{"formula": "CoCp(CO)2 adsorbed on GaN(0001), with NH2 on three in four of the top Ga atoms and NH3 on the rest", "case": "non-dissociative adsorption, θ = 0.95 nm⁻²", "xc": "rev-vdW-DF2//r²SCAN+rVV10", "remark": "not checked against measurements; the slab has an unscreened polarization field", "adsorption energy E_ads (negative = exothermic) [eV]": -0.50}
{"formula": "low-cristobalite SiO2 (101) facet terminated by single silanols at 4.9/nm²", "case": "S atom (in CoHS; bonded to H and Co; accepting an H bond from O) of the adsorbed product of the step O-Co(C5H5)* + H2S → O-Co(SH)* + CpH (earlier: CoCp2 binds at O-H and loses Cp as CpH), areal coverage of 0.61 per square nanometer", "xc": "HSE06 ΔSCF on r²SCAN+rVV10 geometries", "remark": "its lab check passed, but had no case like this; the product may have lower forms", "E_B(S 2p3/2) (adsorbate-free surface E_vac = 0, calibrated to one experimental line) [eV]": 167.89}
{"formula": "Ru(0001), with a quarter layer of O in hcp hollows (2×2)", "case": "band of the Ru-O stretch of O bonded to four Ru (one mode per cell) at the reacting site after the step RuCp2 → Ru(C5H5)* + C5H5*, 1.0 nm² cell", "xc": "rev-vdW-DF2", "remark": "not checked against measurements; another conformer than in r2SCAN+rVV10; the product may have lower forms", "per-cell infrared absorption intensity for light polarized normal to the surface [km/mol]": 0.0}
{"formula": "monoclinic HfO2", "case": "calcium at the hafnium position next to tungsten at the hafnium position, charge +1, spin 1/2, about C1 symmetry, nucleus: O with 2 Hf at 2.09 to 2.22 Å and 1 Ca at 2.27 Å, with the most spin", "xc": "HSE", "remark": "this charge is never the stable one", "¹⁷O Fermi contact term [MHz]": -43.2, "anisotropic ¹⁷O hyperfine coupling constant b (A∥ = a + 2b) [MHz]": -124, "¹⁷O NQCC [MHz]": -15.1, "η_Q": 0.12, "net spin within the atom's Voronoi cell [electrons]": 0.844, "integrated s spin density inside the atomic PAW sphere [electrons]": 0.012}
{"formula": "Ga_Zn-doped cubic ZnS (F-43m) at 1.56% Zn-site occupancy (4.0×10^20 cm^-3)", "case": "periodic dopants in the neutral charge state, lattice vectors of the r2SCAN-relaxed undoped host, spin-orbit effects omitted", "xc": "r²SCAN", "remark": "not checked against measurements", "calculated mean energy of the in-gap dopant band (majority spin, VBM = 0) [eV]": 2.56, "calculated minimum energy E_min of the impurity-derived majority-spin gap states (vs. VBM) [eV]": 2.33, "calculated E_top − E_VBM of the majority-spin in-gap impurity band [eV]": 2.60, "electron filling of the in-gap majority-spin dopant band [%]": 97, "Ga character of the majority-spin in-gap impurity band [%]": 38, "contribution from the neighbours of Ga to the impurity band in the band gap (majority spin) [%]": 44}
{"formula": "hydroxylated monoclinic ZrO2(-111) surface (4.5 bridging OH/nm²)", "case": "C atom (bonded to 2 H, N and C; one of 4 alike) of intact adsorbed Hf(NEtMe)4, areal coverage of 0.75 per square nanometer", "xc": "HSE06 ΔSCF on r²SCAN+rVV10 geometries", "remark": "its lab check passed, but had no case like this; at best metastable, as a reacted form is lower; a bond of the surface opens", "E_B(C 1s) (adsorbate-free surface E_vac = 0, calibrated to one experimental line) [eV]": 289.69}
{"formula": "SiC", "sg": "P6_3mc, No. 186", "case": "substitutional Ge on the Si site at the Si-core 90° Shockley partial in the basal plane, 4H polytype, Burgers vector 1/3⟨1-100⟩, line along ⟨11-20⟩, glide plane (0001), core structure: glide set, with the single-period reconstruction, one defect per 12.3 Å of line", "xc": "r²SCAN", "remark": "this method missed its lab check in Si", "defect–dislocation interaction energy at defect charge q = 0, with attraction counted as positive [eV]": 0.33}
{"formula": "one Cd atom on suspended single-layer 1H-WSe2 with two adjacent Se2 double vacancies, each an empty column", "xc": "r²SCAN+rVV10", "remark": "this method missed its lab check", "binding energy at the most stable site, relative to the free atom (positive = bound) [eV]": 0.98, "energy at the penetration transition state, referenced to the free atom [eV]": 0.34, "most favorable site energy measured from bulk cadmium [eV]": 0.35, "energy of the penetration transition state referenced to bulk Cd [eV]": 1.67, "energy change from an adatom on the pristine sheet to the most stable site [eV]": -0.75, "transition-state energy of through-layer migration, adatom on the pristine layer as reference [eV]": 0.57}
{"formula": "chlorine transfer to the surface (SiCl4* → SiCl3* + Cl*) on tetragonal WSi2(112) with Si termination and an initial Cl adatom density of 4.8 nm⁻²", "case": "surface cell area 1.24 nm²", "xc": "RPBE//rev-vdW-DF2", "remark": "not checked against measurements; the surface itself rearranges; the layer rearranges into a higher form than its reference, and a lower one may exist", "ΔE of reaction with adsorbates at infinite separation [eV]": 1.30}
{"formula": "zinc at the Σ5 (001) twist grain boundary in face-centered cubic iridium", "case": "A = 0.74 nm² per solute", "xc": "GGA-PBEsol", "remark": "only its sign in r2SCAN was checked against measurements", "Rice-Wang change in work of separation per solute atom, solute left in its as-cleaved position (negative if embrittling) [eV]": -0.57}
{"formula": "Zn-doped GaSb (F-43m, 2.7×10²⁰ cm⁻³, 1.56% of Ga sites substituted)", "case": "ordered neutral dopants, r2SCAN+rVV10 lattice parameters of the pristine host, spin-orbit coupling neglected", "xc": "TASK on r²SCAN geometries", "remark": "the same calculation in HSE06 missed its lab check", "shift of the absorption edge to higher energy [eV]": 0.301, "hole Drude effective mass [m_0]": 0.295, "unscreened plasma energy ħω_p [eV]": 1.13}
{"formula": "single Cu adatom at a close-packed step on vicinal Pt(100)", "xc": "r²SCAN+rVV10", "remark": "this method missed its lab check on metal adatoms; the program warned about an electronic state", "energy change on adsorbing a free atom at the step's foot (negative if bound) [eV]": -4.445}
{"formula": "the aqueous cleavage of the Ti-N bond of Ti(OH)3-NHTi(OH)3 (a cluster model of the oxidised surface of a nitride of Ti) by F⁻", "case": "3 further explicit waters, etchant at 1 mol/L, a path on which the metal first binds the new group", "xc": "LC-ωPBE-D3(BJ)/SMD//B3LYP-D4", "remark": "this method missed its lab check; includes the metal's uptake of water; the metal may hold too few waters; forms with a further bridge, which can be much lower, were left out", "G(reactant complex) − G(separated reactants) at 25 °C [kJ mol⁻¹]": -10.7, "intermediate free energy referenced to the free reactants (bond not yet broken, entering group other than water bonded to the metal, 25 °C) [kJ mol⁻¹]": -40.7, "Gibbs free energy change from the separated reactants to the product complex at 25 °C [kJ mol⁻¹]": -84.0}
{"formula": "intermetallic RuAl", "sg": "Pm-3m, No. 221", "case": "randomly distributed substitutional Ru on Al sites, 11.8 per 100 lattice sites, i.e. 24% of the Al sublattice, ferromagnetic initialization", "xc": "GGA-PBEsol", "Fermi-level DOS per atom [states/(eV atom)]": 0.66}
{"formula": "substitutional N on an O site near the amorphous Al2O3/amorphous InGaZn4O7 interface", "case": "6.4 Å from interface 1 in a-InGaZn4O7, coordinated by 1 Ga, 1 In and 2 Zn", "xc": "HSE", "remark": "one site in one model; a nearby site is lower; a lower state of another sort isn't counted; includes a wider rearrangement of the stack; not converged with the cell's size; this method missed its lab check", "(+5/+2) charge transition level above the VBM of amorphous InGaZn4O7 [eV]": 1.34, "energy from the +5/+2 transition level up to the amorphous InGaZn4O7 CBM [eV]": 1.13, "(+5/+2) charge transition level above the VBM of amorphous Al2O3 [eV]": 1.01, "energy from the +5/+2 transition level up to the amorphous Al2O3 CBM [eV]": 4.43}
{"formula": "CuAu-I ordered In0.5Ga0.5As", "case": "tin at the indium position next to a missing gallium atom, ordered alloy, ground-state structure in each charge state", "xc": "DD-r²SCAN", "remark": "not checked against measurements", "relaxation volume of the defect with charge -1, electron chemical potential at the VBM [Å3]": -12.4, "relaxation volume for q = -1, E_F at the CBM [Å3]": -28.3, "slope of defect formation energy vs. (001) biaxial tensile strain, charge state -1, Fermi level at VBM [meV/%]": 44, "minimum strain derivative of the defect formation energy over orientations, uniaxial tension along [100] of the tetragonal cell, charge state -1, Fermi level at the VBM [meV/%]": 14, "maximum strain derivative of the defect formation energy over orientations, uniaxial tension along [100] of the tetragonal cell, charge state -1, Fermi level at the VBM [meV/%]": 29}
{"formula": "SiI2N(CH3)2 adsorbed on Si-terminated ZrSi2(021) (axes c < a < b)", "xc": "RPBE//rev-vdW-DF2", "remark": "the same calculation in rev-vdW-DF2 missed its lab check; some starts fell apart, so it may be short-lived", "ΔE_f (references: CH4(g), NH3(g), SiH4(g), HI(g), H2(g)) [eV]": 0.82}
{"formula": "β-Si3N4(0001) with 6.0 NH2 and 6.0 NH per nm²", "case": "band of the N-H stretch of weakly hydrogen-bonded NH bonded to two Si (mixed with the antisymmetric N-H stretch of weakly hydrogen-bonded NH2 bonded to Hf and Si; one mode per cell) at the reacting site after the step N-H* + Hf(NMe2)4 → N-Hf(NMe2)3* + HNMe2, 1.5 nm² cell", "xc": "r²SCAN+rVV10", "remark": "not checked against measurements; the product may have lower forms", "per-cell infrared absorption intensity for light polarized normal to the surface [km/mol]": 2.7}
{"formula": "Cl replacing Co at the coincidence-site interface joining the (001) face of B20 CoSi to the (0001) face of Ru", "case": "A = 0.96 nm² per solute, coincidence lattice of 5:15 surface meshes, azimuthal rotation 11.6°, Ru strained by 2.5% and -1.4%", "xc": "r²SCAN", "remark": "not checked against measurements; an idealized interface, with no sites tried inside the Ru; r2SCAN probably overstates its magnetism; may not be fully relaxed; the host has moments that may be an artifact; the interface was relaxed in a higher electronic state", "energy of the solute at its most stable segregation site minus that on a substitutional site in bulk CoSi [eV]": -3.00}
{"formula": "w-AlN", "case": "oxygen at the nitrogen position next to zirconium at the aluminum position, charge 0, spin 1, about Cs symmetry, nucleus: Al with 4 N at 1.87 to 1.91 Å, 2.9 Å from the atom with the most spin, mean of 2 alike", "xc": "r²SCAN on HSE06 geometries", "remark": "the ground state is unsure", "²⁷Al nuclear quadrupole coupling constant (NQCC) [MHz]": -2.41, "net spin within the atom's Voronoi cell [electrons]": 0.047}
{"formula": "the reaction CH3CH2I* → CH2CH2I* + H* on Rh(111) precovered with 1.3 hfac per nm²", "case": "1.57 nm² cell, hfac: hexafluoroacetylacetonate", "xc": "harmonic transition-state theory on rev-vdW-DF2", "remark": "this method missed its lab check on clean surfaces' barriers; an adsorbed state may be short-lived; further bonds break past the saddle", "log10 of the reverse rate constant in s⁻¹ at 300 °C, per site at unit coverages": 8.5}
{"formula": "1L MgCl2 on 1L ZrS2 in parallel orientation with AbC BcA registry", "case": "sites labeled bottom to top, uppercase for anions and lowercase for cations, strained to the same lattice parameter", "xc": "rev-vdW-DF2", "remark": "not checked against measurements", "relative energy with respect to AbC AbC stacking [meV per unit cell]": 10.13, "vertical distance between the nearest atomic planes of adjacent layers [Å]": 3.113, "out-of-plane potential difference (top minus bottom, in vacuum) [mV]": 66.7, "interlayer shear frequency ω_S in the rigid-layer model [cm^-1]": 15.9, "interlayer breathing frequency ω_LB in the rigid-layer model [cm^-1]": 40.9}
{"formula": "step HCOOH* → HCO* + OH* on the (110) surface of molybdenum precovered with 2.3 (EtCp) per nm²", "case": "surface cell area 1.75 nm²", "xc": "harmonic transition-state theory on rev-vdW-DF2", "remark": "this method missed its lab check on clean surfaces' barriers; any barrier to entering the layer is left out", "log10 of the reactive sticking coefficient at 300 °C, neglecting site blocking by the layer": 0.0}
{"formula": "InSb (F-43m) with Cd on 6.25% of the In sites (9.0×10²⁰ cm⁻³)", "case": "periodic array of neutral dopants, at the undoped r2SCAN+rVV10 lattice, site symmetry -43m", "xc": "r²SCAN", "remark": "not checked against measurements", "mean NN distance d_NN of Cd [Å]": 2.792, "Cd off-centering distance [Å]": 0.00, "average first-shell distance around the replaced atom in the undoped lattice [Å]": 2.824}
{"formula": "Si vacancy with added 2 H near the interface of nitrided SiO2 on 4H-SiC(11-20)", "case": "d = 2.2 Å into 4H-SiC from interface 1", "xc": "HSE", "remark": "one site in one model; a nearby site is lower; a lower state of another sort isn't counted; not checked against measurements", "binding energy (positive if bound) relative to 2 separate atoms of interstitial H 6.8 Å into the 4H-SiC (Fermi level at the CBM of 4H-SiC) [eV]": 6.08}
{"formula": "gallium zinc oxide (amorphous, 1 Ga per 5 Zn)", "case": "O atom (neighbours Ga at 1.83 Å (which has 4 O), Zn at 1.92 Å (4 O), Zn at 2.03 Å (4 O), Zn at 2.14 Å (3 O); 2.46 Å from the defect) at an O vacancy (charge 0; the missing O was bonded to 1 Ga and 2 Zn; nearest metals Zn at 1.6 Å, Zn at 1.6 Å, Ga at 2.4 Å, Zn at 2.7 Å and Zn at 2.8 Å), spectral broadening 1 eV, measured ZnO peak used as the energy calibration standard", "xc": "LAK with a full core hole on r²SCAN geometries", "remark": "such values missed their lab check; a learned potential made the glass", "O K-edge XANES onset energy at σ = 0.25 Mb [eV]": 532.28, "absorption-weighted mean photon energy ⟨E⟩ at the O K edge from 528 to 548 eV [eV]": 538.64, "oxygen K-shell absorption peak energy E_p (only peak) [eV]": 535.5}
{"formula": "Si-I", "case": "substitutional germanium atom next to interstitial nitrogen, total magnetic moment 0 μB for q = +1 and 1 μB for q = 0", "xc": "DD-r²SCAN + one-dimensional multiphonon theory with HSE06 coupling", "remark": "depends on where the coupling is taken; such values missed their lab check badly, and real capture can be far faster", "direct NMP hole capture cross section, 300 K, charge state 0 [cm²]": 3.8e-18}
{"formula": "anatase (TiO2)", "case": "yttrium at the titanium position, charge 0, spin 1/2, about C2v symmetry, nucleus: Y with 6 O at 2.12 to 2.33 Å, part of the defect, 2.33 Å from the atom with the most spin", "xc": "DD-PBE0 on HSE06 geometries", "remark": "a lower, rearranged state exists; the isotropic part lacks core polarization", "isotropic part of the ⁸⁹Y hyperfine tensor [MHz]": 4.38, "anisotropic ⁸⁹Y hyperfine parameter b (A∥ = a + 2b) [MHz]": -0.50}
{"formula": "amorphous In-Ga-Zn oxide (In:Ga:Zn = 2:1:2)", "case": "In atom (bonded to 4 O and 1 H; to 5 O without the defect; 1.77 Å from the defect) at interstitial H (charge -1; as H on metal; nearest metals Ga at 1.7 Å, In at 1.8 Å, Zn at 3.0 Å, In at 3.0 Å and Zn at 3.1 Å)", "xc": "r²SCAN", "remark": "not checked against measurements; a learned potential made the glass; usually not the lowest form at this charge; includes a lasting rearrangement of the glass; without the cell's charged background, about 0.2 eV higher per unit of positive charge; with the core hole its sign may differ", "In 1s XPS binding energy shift (initial-state approximation) referenced to the mean of all In sites in the defect-free film [eV]": 0.41, "In 1s BE shift (initial state only, same atom, defective minus pristine) [eV]": 0.05}
{"formula": "amorphous Al2O3 with 7.2 OH per nm²", "case": "Si atom (in Cl5Si2; bonded to 2 Cl and Si, and to O of the surface) of the adsorbed product of the step O-H* + Si2Cl6 → O-Si(SiCl3)Cl2* + HCl (SiCl3 = trichlorosilyl), coverage 0.90 per nm²", "xc": "r²SCAN+rVV10", "remark": "one small patch, and a learned potential made the glass; the surface is metastable, as it has a lower form; the product may have lower forms", "smallest bonded Si–Cl distance [Å]": 2.05, "maximum Si–Cl bond length [Å]": 2.07, "Si-Si bond distance [Å]": 2.35, "Si(adsorbate)-O(surface) bond distance [Å]": 1.57, "height above the topmost non-hydrogen atom of the adsorbate-free surface [Å]": 0.7}
{"formula": "B4 ZnO", "case": "sodium at the zinc position next to sodium at the zinc position, charge -1, spin 1/2, about Cs symmetry, nucleus: Na with 4 O at 2.14 to 2.27 Å, part of the defect, 2.27 Å from the atom with the most spin", "xc": "HSE", "C_Q(²³Na) [MHz]": 5.38, "η_Q": 0.22, "net spin within the atom's Voronoi cell [electrons]": 0.006, "integrated s spin density inside the atomic PAW sphere [electrons]": -0.001, "p contribution to the site's PAW-sphere spin magnetisation [electrons]": 0.002}
{"formula": "Hf0.5Zr0.5O2:Sr,Ta (6.25 and 12.5 cat%, respectively) in the monoclinic P21/c phase", "case": "fully relaxed, single Hf13Zr13Ta4Sr2O64 SQS", "xc": "r²SCAN+rVV10", "ECN of Sr": 6.8, "mean interatomic distance from Sr to its bonded neighbors [Å]": 2.378, "ECN of O": 3.3, "mean interatomic distance from O to its bonded neighbors [Å]": 2.124}